Calculated properties

Crystal  Space group  System  Method  Remark  Result
the reaction MoO2Br2* + SiH3* → MoO2Br* + SiH3Br* on Si-terminated tetragonal MoSi2(112)  -  -  RPBE//rev-vdW-DF2  -  activation barrier with respect to the separately adsorbed reactants 1.08 eV
one He atom on free-standing graphene with a divacancy whose 4 rim atoms are replaced by N  -  -  transition-state theory on HSE06-D3(BJ) on r2SCAN+rVV10 geometries  not checked against measurements; rough, by a factor of ten or more; no tunnelling  log10 of the crossing frequency in s⁻¹ through a single pore from the gas at 1 bar, 25 °C -23.0; log10 of the crossing frequency in s⁻¹ through a single pore from the gas at 1 bar, 400 °C -6.5
bare Cu(111) surface  -  Sn atom (in Br2Sn; bonded to 2 Br, and to 3 Cu of the surface) of reacted SnBr4 (split into Br2Sn (on Cu) and 2 × Br (on Cu)), adsorbate coverage of 1.14 per nm²  r2SCAN+rVV10  other products may be lower  distance from Sn to its nearest bonded Br neighbour 2.91 Å; d_max(Sn–Br) 2.92 Å; shortest Sn–Cu bond length to the surface 2.60 Å; longest adsorbate–surface Sn–Cu bond 2.90 Å; height z (z = 0 at the top heavy atom of the adsorbate-free surface) 2.3 Å
indium gallium oxide (amorphous, 3 In per 1 Ga)  -  O atom (bonded to 2 In and 1 Ga; 2.15 Å from the defect) at an O vacancy holding two H (charge +2; as one H on metal and a hydroxyl; the missing O was bonded to 1 In and 2 Ga; nearest metals In at 1.8 Å, Ga at 1.8 Å, Ga at 2.7 Å, Ga at 2.9 Å and Ga at 3.5 Å)  r2SCAN  not checked against measurements; a learned potential made the glass; without the cell's charged background, about 0.2 eV higher per unit of positive charge; with the core hole its sign may differ  initial-state contribution to the O 1s binding energy shift from the average over O atoms in the defect-free film -0.62 eV; initial-state O 1s core-level binding energy shift relative to the same atom in the defect-free structure 0.37 eV
CoSi2  Fm-3m  fluorite-type structure, in uniaxial strain normal to (100), lateral lattice held  r2SCAN  run without spin, though a magnetic state lies lower at the highest stress; past the first instability in r2SCAN  in-plane normal stress in the [010] direction at the highest stress (tensile positive, compressive negative) 20.1 GPa; in-plane normal stress perpendicular to [010] at maximum stress (tension positive) 20.1 GPa; smallest silicon–silicon separation at maximum stress between atoms that were neighbours at zero strain 2.66 Å; d_max(Si–Si) at peak stress over the neighbour pairs of the undeformed lattice 3.93 Å; smallest cobalt–silicon separation at maximum stress between atoms that were neighbours at zero strain 2.72 Å; maximum Co–Si bond length at peak stress (bonds as defined in the unstrained crystal) 2.72 Å
two-atom system of uncharged Al and Pd in free space  -  lowest-energy electronic state found  scalar-relativistic r2SCAN  -  energy of the next electron configuration found above the lowest at 0.3 Å separation 0.83 eV; energy of the next electron configuration found above the lowest at 0.35 Å separation 0.30 eV; energy of the next electron configuration found above the lowest at 0.4 Å separation 0.95 eV; energy of the next electron configuration found above the lowest at 0.6 Å separation 0.72 eV; energy of the next electron configuration found above the lowest at 0.7 Å separation 0.08 eV; energy of the next electron configuration found above the lowest at 1 Å separation 0.05 eV
Gd/Ga co-doped ZrO2 (6.25/6.25 cat.%, antipolar o-phase, Pbca) with 3.12% of its O sites vacant for charge balance  -  stress-free, Zr28Gd2Ga2O62 SQS supercell, one configuration  LDA  not checked against measurements  pseudocubic lattice parameter, shortest axis 5.022 Å; median of the three pseudocubic lattice parameters 5.064 Å; longest pseudocubic lattice parameter 5.161 Å
TiNBr2/TiN(100) with mixed N/Ti termination  -  -  rev-vdW-DF2  -  q_Bader(ads) -0.75 e; adsorption-induced work function change at a coverage of one adsorbate per 1.07 nm² 1.08 eV; highest-frequency harmonic mode of the adsorbate 842 cm⁻¹
α-cristobalite SiO2(101) with 4.9 single silanols per nm²  -  etch step (*O)2SiF2 + CH3F(g) → (*O)SiF3 + *OCH3 (CH3F breaking the Si-O back bond; once the site has reacted with 1 HF), 1.63 nm² cell  r2SCAN+rVV10  not checked against measurements  adsorption energy E_ads before reaction (negative = exothermic) -0.47 eV; reaction energy from separated reactants to product -0.34 eV
Lu,Ta-codoped polar orthorhombic ZrO2 (Pca2₁) with 12.5% Lu and 12.5% Ta on the cation sites  -  zero stress, one Zr24Lu4Ta4O64 SQS supercell, coherent switching, oxygen moving across the cation planes, Pbcm pathway  HSE06 on r2SCAN+rVV10 geometries  not checked against measurements  ferroelectric switching barrier 160.9 meV per formula unit
AlN(10-10) with each topmost Al capped by one OH and each topmost N by one H  -  etch step *Al + *OH + HCl(g) → *Al-Cl + H2O(g) (HCl turning OH into H2O), computational cell spanning 0.93 nm² in the surface plane  r2SCAN+rVV10  the surface is metastable, as it has a lower form  outward dipole difference per cell, μ_final − μ_initial, between the surfaces after and before the step, with any gaseous product desorbed -0.17 e Å
gas-phase ligand exchange Ir(EtCp)(chd) + Al(CH3)3 → Ir(CH3)(chd) + Al(EtCp)(CH3)2  -  chd: 1,3-cyclohexadiene  PW6B95-D3(BJ)//ωB97X-D3(BJ)  not checked against measurements  TS enthalpy at 298 K relative to separated reactants (singlet pathway, step 2 of 2) 72.1 kJ/mol
electron-induced loss of a singly charged chlorine cation from gas-phase AlCl3(OH2) leaving neutral AlCl2(OH2) and 2 free electrons  -  -  PBE0-D3(BJ)//ωB97X-D3(BJ)  not checked against measurements  thermochemical threshold E_th(0 K) 18.07 eV
NCCN_ad → 2 CN_ad on Ir(211)  -  -  optB88-vdW//rev-vdW-DF2  not checked against measurements  energy of reaction with all species adsorbed separately -1.24 eV
amorphous In-Ga-Zn oxide (In:Ga:Zn = 4:1:1)  -  O atom (bonded to 3 In and 1 Zn; 3.50 Å from the defect) at an O vacancy (charge 0; the missing O was bonded to 1 In and 2 Ga; nearest metals Ga at 1.4 Å, In at 1.9 Å, Ga at 2.0 Å, In at 3.5 Å and In at 3.6 Å)  HSE06 on r2SCAN geometries  such values missed their lab check; a learned potential made the glass  ¹⁷O quadrupolar coupling constant C_Q 3.03 MHz
bare NiAl(110)  -  C atom (bonded to 3 H and C; one of 3 alike) of intact adsorbed AlEt3, coverage 1.08 per nm²  r2SCAN ΔSCF on r2SCAN+rVV10 geometries  not checked against measurements; the hole is probably overscreened in this small cell; a charge-transfer final state, so the main line may lie higher  core-level C 1s binding-energy shift (relative to C bonded to 3 H and C in gaseous AlEt3, after adding the adsorbate-free surface's work function) -1.13 eV; final-state (screening) part of the C 1s shift (relative to C bonded to 3 H and C in gaseous AlEt3, after adding the adsorbate-free surface's work function) -1.59 eV
an isolated pair of neutral Rb and Cd atoms  -  lowest electronic state found  scalar-relativistic r2SCAN  -  E_HOMO at R = 0.3 Å -4.04 eV; E_HOMO at R = 0.35 Å -2.76 eV; E_HOMO at R = 0.4 Å -2.63 eV; E_HOMO at R = 0.45 Å -2.62 eV; E_HOMO at R = 0.5 Å -3.63 eV; E_HOMO at R = 0.6 Å -3.11 eV
transition state of the gas-phase protolysis Pt(acac)2 + HCOOH → Pt(HCOO)(acac) + Hacac  -  singlet path; Hacac: acetylacetone (enol), acac: acetylacetonate  ωB97X-D3(BJ)  -  breaking Pt–O bond length 2.03 Å; Mayer bond order of the breaking Pt–O bond 0.55; breaking H–O bond length 1.01 Å; Mayer bond order of the breaking H–O bond 0.81; r(Pt–O) for the bond being formed 2.05 Å; Mayer bond order of the forming Pt-O bond 0.47
Hf0.5Zr0.5O2 with the monoclinic P21/c structure, La acceptors on 6.25% of the cation sublattice, O-site vacancies (1.56%) providing charge compensation  -  film constrained in plane to the (111) net of the polar phase, biaxially strained by +2%, own lowest-energy orientation, alloy modeled by one Hf15Zr15La2O63 SQS  HSE06 on r2SCAN+rVV10 geometries  not checked against measurements  theoretical bandgap energy (counting any defect levels) 5.07 eV
missing O atom at the 180° domain boundary on (10-10) in wurtzite-phase ZnO  -  IDB* zigzag inversion boundary, net charge +2 on the defect, defect density on the wall 1 per 201 Å², wall moving as a whole flat front  r2SCAN on r2SCAN+rVV10 geometries  not checked against measurements; uncorrected for its images' field, which can attract the wall  migration barrier for the domain-wall step through the defect, easier direction 2.076 eV; domain-wall step barrier through the defect, harder direction 2.551 eV; highest overall energy barrier for domain-wall motion past the defect in the easier direction 3.163 eV; overall energy barrier for the domain wall to pass the defect, harder direction 3.172 eV
two-atom system of uncharged Ar and Sr in free space  -  lowest electronic state found, relative to the separated-atom limit  scalar-relativistic ωB97M-V  not checked against measurements  interaction energy ΔE_int at 2 Å 4.911 eV; interaction energy ΔE_int at 2.2 Å 2.523 eV; interaction energy ΔE_int at 2.4 Å 1.340 eV; interaction energy ΔE_int at 2.6 Å 0.758 eV; interaction energy ΔE_int at 2.8 Å 0.462 eV; interaction energy ΔE_int at 3 Å 0.299 eV
indium gallium oxide (amorphous, 1 In per 5 Ga)  -  Ga atom (neighbours O at 1.86, 1.87 and 1.92 Å; H at 1.53 Å; nearest metal Ga at 2.94 Å; 1.53 Å from the defect) at interstitial H (charge -1; as H on metal; nearest metals Ga at 1.5 Å, Ga at 2.5 Å, In at 2.5 Å, Ga at 3.0 Å and Ga at 3.2 Å)  HSE06 ΔSCF on r2SCAN geometries  not checked against measurements; a learned potential made the glass; usually not the lowest form at this charge; includes a lasting rearrangement of the glass; without the cell's charged background, about 0.2 eV higher per unit of positive charge  ΔBE(Ga 2p) relative to the Ga mean in the defect-free film -0.53 eV
V_O with added H near the a-Al2O3/a-InGaZnO4 interface  -  d_int = 2.4 Å (in a-InGaZnO4, from interface #1)  TASK  one site in one model; shallow levels aren't counted; the passivant doesn't stay bonded at the defect; a nearby site is lower; a lower state of another sort isn't counted; includes a wider rearrangement of the stack  lowest-formation-energy charge state with the Fermi level at the valence band edge of amorphous InGaZnO4 3 e; equilibrium defect charge in the n-type limit, E_F = E_C of amorphous InGaZnO4 1 e
RuO2 adsorbed on Al-terminated RuAl(100)  -  -  optB88-vdW//rev-vdW-DF2  the same calculation in rev-vdW-DF2 missed its lab check  adsorbate binding energy (negative = attractive) -6.43 eV; formation energy (reference species: Ru(s), H2O(g), H2(g)) -0.67 eV